DFT results

* AgMgAlCl$_6$ (P-31c): DFT-r2SCAN mean Bader effective charge Q$_B$ of Ag 0.68 e, mean Bader effective charge Q$_B$ of Mg 1.74 e, mean Bader effective charge Q$_B$ of Al 2.47 e, mean Bader effective charge Q$_B$ of Cl -0.81 e
* Y$_2$Rh$_3$Ge (R-3m): DFT-r2SCAN n(Y 4d) per atom summed over filled states 2.0, occupied Y 4d band centre relative to E$_F$ -2.63 eV, n(Rh 4d) per atom summed over filled states 8.4, occupied Rh 4d band centre relative to E$_F$ -2.58 eV, n(Ge 4s) per atom summed over filled states 1.3, occupied Ge 4s band centre relative to E$_F$ -9.68 eV
* Zr$_2$Cr$_4$Fe$_3$C$_3$ (C2/c): DFT-r2SCAN ρλ along the worst axis 31.4 ×10⁻¹⁶ Ω m², charge-current spin polarization P$_j$ 2 %
* CsSrAsS$_4$ (P2$_1$/m): r2SCAN+rVV10 electron effective mass along the b axis 0.51 m₀, m$_e$* (⊥ ab) 1.1 m₀, m$_e$*[100] 1.5 m₀
* Au7Zn (Fm-3m): DFT-r2SCAN DOS at the Fermi level (SOC included) 0.32 per eV per atom
* YZrRh (Pnma): DFT-r2SCAN Zr–Rh nearest-neighbor distance 2.58 Å, Y–Rh nearest-neighbor distance 2.81 Å
* PdRhF$_6$ (P2$_1$/c): r2SCAN shifted to the HSE06 gap static index of refraction (electronic only) 2.58, ε$_{inf}$ 6.66, n at 589 nm 3.24, long-wavelength Δn 0.588, refractive-index anisotropy at 589 nm 1.652, direct-transition absorption onset at α = 1 × 10⁴ cm⁻¹ 1.69 eV
* BiPt$_2$Te$_2$ (P6$_3$/mmc): r2SCAN+rVV10 L* value 80, CIELAB a* 2, CIE b* 0.00, chroma (C*$_{ab}$) 2
* Mg6ZnCrO8 (P4/mmm): r2SCAN+U magnetization M 0.2 μB/atom
* Sc5Ni2Al4 (Pbam): DFT-r2SCAN 400–700 nm absorption cross section per volume of a sphere in water in the small-particle limit 16 μm²/μm³, 700–1350 nm absorption cross section per volume of a sphere in water in the small-particle limit 5.5 μm²/μm³
* Ba$_2$SrLaO$_4$ (P2/m): DFT-r2SCAN visible transmittance T$_{vis}$ at a film thickness of 10 nm 93 %, bandwidth of hyperbolic dispersion 0.00 eV, interband ε$_2$ averaged over 800–2500 nm 0.69
* ZrNb$_2$Co$_9$ (R-3m): DFT-r2SCAN logarithmic derivative of the magnetic moment with respect to volume 1.15, bulk modulus B 177 GPa
* Co$_2$ZnSn (P4/mmm): r2SCAN + SOC orbital moment μ$_L$ of Co for spins parallel to the c axis 0.055 μ_B, μ$_{orb}$ of Co (spins ∥ a) 0.062 μ_B
* LiSrPaSe$_4$ (Imma): r2SCAN+rVV10 magnitude of C$_Q$(Sr) 31.7 MHz, maximum strontium nuclear quadrupole resonance (NQR) frequency 5.15 MHz, V$_{zz}$(Pa) 35.2 ×10²¹ V/m², protactinium electric field gradient (EFG) asymmetry parameter 0.58
* RbKCo$_2$Br$_8$ (P1): r2SCAN+U+rVV10 shifted to the HSE06 gap static index of refraction (electronic only) 1.96, ε$_{inf}$ 3.84, n at 589 nm 2.38, long-wavelength Δn 0.027, refractive-index anisotropy at 589 nm 0.125, direct-transition absorption onset at α = 1 × 10⁴ cm⁻¹ 2.16 eV
* In$_4$(P$_2$S$_6$)$_3$ (P2$_1$/c): r2SCAN+rVV10 P–S nearest-neighbor distance 2.01 Å, In–S nearest-neighbor distance 2.57 Å
* Ti2O3 (Immm): r2SCAN+U shifted to the HSE06 gap static index of refraction (electronic only) 2.20, ε$_{inf}$ 4.85, n at 589 nm 2.33, long-wavelength Δn 0.050, refractive-index anisotropy at 589 nm 0.077, direct-transition absorption onset at α = 1 × 10⁴ cm⁻¹ 1.96 eV; vs expt.: Ti2O3 (R-3c): electronic permittivity 27.7 (along c, IR reflectance oscillator fit)
* C$_{10}$H$_8$CdCl$_4$N$_2$ (P2$_1$/c): r2SCAN+rVV10 n(C 2p) per atom summed over filled states 2.8, occupied C 2p band center relative to the valence band maximum -4.78 eV, n(Cl 3p) per atom summed over filled states 5.4, occupied Cl 3p band center relative to the valence band maximum -1.79 eV
* SnSe3 (P21/m): r2SCAN+rVV10 Fermi-level DOS projected onto Sn 5s orbitals (per eV per Sn atom) 0.050, Fermi-level DOS projected onto Sn 5p orbitals (per eV per Sn atom) 0.049, Fermi-level DOS projected onto Se 4p orbitals (per eV per Se atom) 0.14
* LaAgTeSe (R-3m): r2SCAN+rVV10 calculated lowest direct bandgap including spin-orbit interaction 1.64 eV
* C12H12AgN3O5 (P-1): r2SCAN+rVV10 mean Bader effective charge Q$_B$ of Ag 0.70 e, mean Bader effective charge Q$_B$ of C 0.34 e, mean Bader effective charge Q$_B$ of O -0.79 e, mean Bader effective charge Q$_B$ of N -0.53 e, mean Bader effective charge Q$_B$ of H 0.07 e
* Mn$_2$VSe$_6$ (C2/m): r2SCAN+rVV10 local magnetic moment on Mn 3.24 μ_B, local magnetic moment on V 1.50 μ_B
* Ba$_2$RuOF$_6$ (Cc): DFT-r2SCAN magnetization M 0.0 μB/atom
* Cu2Au3Zn3 (P-62m): DFT-r2SCAN bandwidth of hyperbolic dispersion 0.00 eV, interband ε$_2$ averaged over 800–2500 nm 38